At the r²SCAN level, rock-salt mercury selenide (at 3 GPa) shows a density of states N(E) averaged over approximately E$_F$ ± 0.2 eV of 0.482 states/eV per atom and a mean Fermi velocity ⟨v$_F$⟩ of 6.475 10⁵ m/s.
According to PBEsol, Co5PdNi2 in R3m (at 10 GPa) has a density of states N(E) averaged over approximately E$_F$ ± 0.2 eV of 1.154 states/eV per atom, a spin polarisation near the Fermi level of -71.34 % and a highest spin moment of any atom of 1.738 μB.
At the r²SCAN level, MnCo$_3$Pd in Imm2, #44 (-2.4% biaxial strain in the (010) plane) shows a density of states N(E) averaged over approximately E$_F$ ± 0.2 eV of 0.764 states/eV per atom, a spin polarisation near the Fermi level of -57.00 % and a highest spin moment of any atom of 3.246 μB.
At the AM05 level, Ba$_2$ScBiN$_6$ in P4/mmm, #123 (+0.8% uniaxial strain along [110]) shows a density of states N(E) averaged over approximately E$_F$ ± 0.2 eV of 1.062 states/eV per atom.
At the r²SCAN level, CoPtAs in F-43m, #216 (on the lattice of CoNiAs) shows a density of states N(E) averaged over approximately E$_F$ ± 0.2 eV of 0.460 states/eV per atom, a mean Fermi velocity ⟨v$_F$⟩ of 4.877 10⁵ m/s, a spin polarisation near the Fermi level of 55.16 %, a polycrystalline shear modulus in the Voigt-Reuss-Hill approximation of 40.09 GPa, a Young's modulus E in the Hill approximation of 116.0 GPa and a C11 of 388.0 GPa.
According to r²SCAN, Co$_3$Ga$_2$Zn$_2$ in R-3m, #166 (remark: doubtful: the average over energy may be far from the value at the Fermi level itself, and can even change the other way) has a density of states N(E) averaged over approximately E$_F$ ± 0.2 eV of 0.775 states/eV per atom.
At the PBEsol level, Ag$_4$Sn$_2$BiSb in F222, #22 shows a density of states N(E) averaged over approximately E$_F$ ± 0.2 eV of 0.458 states/eV per atom.
At the PBEsol level, Sr$_2$PtCd in R3m, #160 shows a density of states N(E) averaged over approximately E$_F$ ± 0.2 eV of 0.614 states/eV per atom.
At the SCAN level, NbAlMo$_6$ in P4/mmm, #123 (+3% biaxial strain in the (001) plane) shows a density of states N(E) averaged over approximately E$_F$ ± 0.2 eV of 0.964 states/eV per atom.
At the r2SCAN+rVV10 level, WAsBi in I4/mmm (on the lattice of WSbBi) shows a density of states N(E) averaged over approximately E$_F$ ± 0.2 eV of 0.660 states/eV per atom.
According to MVS, a sheet of TaMoS2Se2 has a density of states N(E) averaged over approximately E$_F$ ± 0.2 eV of 0.454 states/eV per atom.
According to AM05, Cd$_3$SeTe$_2$ in Immm, #71 has a density of states N(E) averaged over approximately E$_F$ ± 0.2 eV of 0.351 states/eV per atom.
According to MS-B86bl, NbCoNi$_2$Al$_4$ in P4/mmm, #123 has a density of states N(E) averaged over approximately E$_F$ ± 0.2 eV of 0.391 states/eV per atom, a spin polarisation near the Fermi level of -16.90 % and a highest spin moment of any atom of 1.246 μB.
According to LAK, LaAg$_2$Ga$_2$ in I4/mmm, #139 has a density of states N(E) averaged over approximately E$_F$ ± 0.2 eV of 0.473 states/eV per atom.
At the LDA level, Sc$_4$C$_2$SbAs in P-6m2, #187 (+1% biaxial strain in the (11-20) plane) shows a density of states N(E) averaged over approximately E$_F$ ± 0.2 eV of 0.310 states/eV per atom.
At the PBEsol level, CuAuNiSn$_2$ in P3m1, #156 shows a density of states N(E) averaged over approximately E$_F$ ± 0.2 eV of 0.332 states/eV per atom.